Q: What does PBEsol give for hydrogen diffusion in the Ru lattice (remark: the same calculation in r2SCAN missed its lab check)?
A: The migration barrier of the interstitial H is 0.58 eV.

Q: What does r2SCAN-D4/SMD//B3LYP-D4 give for the H2NCH2CH2NH2-assisted aqueous reaction Si(NH2)2F-NHSiH3 + H2O (Si–N cleavage, silicon nitride cluster model) (3 extra explicit H2O, [etchant] = 1 M, associative pathway) (remark: this method missed its lab check)?
A: The Gibbs energy of the third intermediate relative to the separated reactants (adduct, 25 °C) is 11.5 kJ/mol and the Gibbs energy of the product complex relative to the separated reactants (25 °C) is -45.1 kJ/mol.

Task: estimate the r2SCAN + SOC result for zirconium ruthenium silicide (ZrRuSi) [P-62m, no. 189] (DFT-r2SCAN optimised crystal structure).
Answer: product ρλ of resistivity and mean free path (constant mean free path, along a) 42.0 ×10⁻¹⁶ Ω m², product ρλ of resistivity and mean free path (constant mean free path, along c) 6.70 ×10⁻¹⁶ Ω m² and product ρλ of resistivity and mean free path (constant mean free path, from the conductivity's mean over directions) 15.2 ×10⁻¹⁶ Ω m²

Q: What does LAK + Landauer transport give for the asymmetric 61.9° grain boundary (1 -5 5)/(-7 -1 1) (Σ17) in fluorite PtAl2 (remark: the same calculation in r2SCAN missed its lab check on pure metals' clean boundaries; may depend on the cell's size; a form of nearly equal energy has another resistance)?
A: The specific resistance is 1.32 fΩ m², the mean electron reflection probability (incident from the (1 -5 5) grain) is 53.8 %, the mean electron reflection probability (incident from the (-7 -1 1) grain) is 55.6 % and the Landauer conductance per area is 0.4136 ×10¹⁵ S/m².

Q: What does PBEsol give for the step edge parallel to [010] between (100) terraces of Cu [Fm-3m, no. 225] (unreconstructed monatomic step, vicinal (301) surface, terrace width 5.3 Å, Cu atom with coordination number 9 (cutoff 3.03 Å))?
A: The outward displacement from the bulk site (normal to the vicinal surface) is 0.03 Å, the mean change in its bond lengths from the bulk is -0.4 % and the centre of its occupied d states (relative to the Fermi level) is -2.54 eV.

Task: estimate the optB88-vdW on rev-vdW-DF2 geometries result for an ordered monolayer of the thiol C12H10S (R-SH → RS* + H*, R = biphenyl-4-yl, H* on a surface anion) on pristine (001) facet of monoclinic-phase HfO2 (areal density 3.79 nm⁻², 2-molecule supercell) (remark: this kind of calculation missed its lab check; such changes were mostly too negative).
Answer: change in work function on coating (the step in the vacuum level, with no band bending) -1.28 eV

Q: What does r2SCAN ΔSCF give for Al on Si's site next to a vacancy of O in alpha-quartz SiO2 [P3221] (charge +1, atom: Al with 3 O at 1.65 to 1.68 Å, part of the defect) (remark: such values missed their lab check, which had only other elements; an unsure alignment)?
A: The core-level Al 2p binding-energy shift (relative to Al on Si's site at charge -1) is 3.14 eV and the initial-state part of the Al 2p shift (relative to Al on Si's site at charge -1) is 2.99 eV.

Q: What does ωB97X-D3(BJ) give for gaseous SiCl2(NHtBu)⁺ (singlet, cation of: (tert-butylamido)dichlorosilicon)?
A: The Hirshfeld charge on the Si atom is 0.61 e, the Hirshfeld charge on each Cl atom is 0.07 e and the Hirshfeld charge on the tert-butylamido ligand is 0.23 e.

Task: estimate the HISS + one-dimensional multiphonon theory with HSE06 coupling result for a Ca_Ga center in wurtzite GaN (net spin moment: 1 μB for charge 0, 0 μB for charge -1) (remark: from an extrapolated curve; near or past the s-wave limit, so it only shows fast capture; such values missed their lab check badly, and real capture can be far faster).
Answer: direct multiphonon capture cross-section at 300 K (hole capture at charge -1) 3.3e-13 cm²

Task: estimate the PBE0-D3(BJ)//ωB97X-D3(BJ) result for the gas-phase dissociative ionization e⁻ + InHI → InH + I⁺ + 2 e⁻ (remark: not checked against measurements).
Answer: thermochemical threshold energy at 0 K 12.10 eV

Q: What does ωB97M(2)//PBE0-D3(BJ) give for the gas-phase reaction Al(OEt)3 + H2S → Al(OEt)2(SH) + EtOH (remark: not checked against measurements)?
A: The reaction enthalpy at 298 K is 22.1 kJ/mol.

Q: What does B2GP-PLYP-D3(BJ)//ωB97X-D3(BJ) give for the gas-phase dissociative ionization e⁻ + Ge(vinyl)2 → Ge(vinyl)⁺ + C2H3 + 2 e⁻ (remark: not checked against measurements)?
A: The thermochemical threshold energy at 0 K is 10.07 eV.

Q: What does HISS give for a dangling bond on an N atom bonded to three Ga, near the Al2O3–GaN(0001) interface (1.1 Å into the GaN from interface 2, the N face, (000-1), of GaN against Al2O3, total charge 0, reaction: among the atoms of N• + H2, a step that breaks N-H and forms N-H) (remark: one path at one site in one model; the dangling bond's spin starts on another atom; not checked against measurements)?
A: The energy of the initial state relative to the neutral dangling bond alone and H2 in the gas is 0.25 eV, the energy of the final state relative to the neutral dangling bond alone and H2 in the gas is 0.24 eV and the reaction energy from separated reactants to separated products is -0.31 eV.

Q: What does ωB97X-D3(BJ) give for gaseous CoCl(tmeda)⁺ (quartet, cation of: chloro(tetramethylethylenediamine)cobalt)?
A: The zero-point energy is 6.254 eV.

Q: What does r2SCAN with a full core hole give for an O atom (neighbours Ga at 2.02 Å (which has 4 O), Zn at 2.03 Å (4 O), In at 2.14 Å (5 O), In at 2.15 Å (5 O); 2.39 Å from the defect) at an O vacancy (charge 0; the missing O was bonded to 1 In, 1 Ga and 2 Zn; nearest metals Ga at 1.7 Å, In at 1.8 Å, Zn at 1.9 Å, Zn at 2.8 Å and Zn at 2.9 Å) in amorphous In-Ga-Zn-O (In:Ga:Zn = 5:1:6) (1 eV line broadening, absolute energy scale set by the measured peak of ZnO) (remark: not checked against measurements; a learned potential made the glass)?
A: The peak cross-section of the O K-edge absorption (1st of 3 peaks) is 1.20 Mb, the peak cross-section of the O K-edge absorption (2nd of 3 peaks) is 0.71 Mb and the peak cross-section of the O K-edge absorption (3rd of 3 peaks) is 0.39 Mb.

Q: What does scalar-relativistic r2SCAN give for a neutral P atom interacting with a neutral Nb atom in vacuum (lowest electronic state found, unrestricted calculation)?
A: The expectation value of S² (1.8 Å apart) is 2.02 and the expectation value of S² (2 Å apart) is 2.06.

Q: What does a collision-limit estimate on ωB97M-V//PBE0-D3(BJ) with Lindemann falloff give for the gas-phase reaction MoO2(acac)2 → MoO2(acac) + acac (acac: acetylacetonate) (remark: not checked against measurements)?
A: The log10 of an upper bound on the rate constant in s⁻¹ (300 °C, in 100 Pa of N2) is -5.7.

Q: What does r²SCAN give for the (100) surface of body-centered cubic tungsten with 3.7 chlorine atoms per square nanometer randomly deposited and then annealed (mean over 2 configurations, 161 Å² surface unit cell) (remark: not checked against measurements; the bare face reconstructs in this cell)?
A: The fraction of reflected electrons that keep their in-plane wavevector is 0.63 and the fraction of electrons reflected into another band is 0.34.

Q: What does r2SCAN+rVV10 give for CoCp(CO)2 adsorbed on bare Si(100), with buckled dimers (p(2×2)) (coverage 0.85 per nm², intact) (remark: partly dissociated, with a bond stretched by over 18%)?
A: The deformation energy of the surface is 0.49 eV, the deformation energy of the adsorbate is 3.59 eV, the interaction energy of the deformed adsorbate and surface is -6.18 eV and the nonlocal dispersion term of the adsorption energy is -0.47 eV.

Task: estimate the r²SCAN result for a Ga atom (bonded to 5 O; to 6 O without the defect; 2.17 Å from the defect) at an O vacancy (charge +2; the missing O was bonded to 3 Ga; nearest metals Ga at 1.7 Å, Ga at 2.1 Å, Ga at 2.2 Å, Ga at 2.4 Å and Ga at 3.2 Å) in amorphous ternary oxide containing indium and gallium in a mole ratio of 1 to 5 (remark: such values missed their lab check; a learned potential made the glass).
Answer: quadrupole coupling C_Q of ⁷¹Ga 21.9 MHz and field-gradient asymmetry η 0.34

Task: estimate the r²SCAN result for InAs (F-43m) with C on 1.56% of the As sites (2.8×10²⁰ cm⁻³) (periodic array of neutral dopants, at the undoped r2SCAN+rVV10 lattice, no spin-orbit coupling) (remark: not checked against measurements).
Answer: theoretical band gap of the undoped host 0.134 eV

Q: What does r2SCAN ΔSCF on HSE06 geometries give for an N atom (bonded to 1 H at 1.01 Å and 2 Si at 1.69 to 1.71 Å; 1.0 Å into the amorphous Si3N4 from the interface) in a stack of Si3N4 with an overlayer of SiO2 (model 2) (remark: atoms' shifts narrowly missed their lab check; one small model of the interface)?
A: The core-level N 1s binding-energy shift (relative to the mean line inside the amorphous Si3N4) is 0.66 eV.

Q: What does ωB97X-D3(BJ) give for gaseous SOBr2⁺ (doublet, cation of: thionyl bromide)?
A: The zero-point energy is 0.176 eV.

Task: estimate the r2SCAN+rVV10 result for the etch step HBr(g) → Br (on 1 Al and 2 Ni) + H (on 1 Al and 1 Ni) (HBr breaking its H-Br bond) on (110)-oriented NiAl with a clean surface (0.92 nm² surface cell) (remark: not checked against measurements).
Answer: activation barrier (from the adsorbed state) 0.05 eV, transition-state energy (relative to the separated reactants) -0.24 eV and reverse barrier 1.41 eV